Simulation summary

- zinc blende boron phosphide, C_i, uncharged: DFT (PBEsol) (remark: from a small supercell, whose images affect the defect strongly) nearest-neighbor C–B distance 1.44 Å, separation between the carbon atom and each of its 2 nearest phosphorus atoms 1.71 Å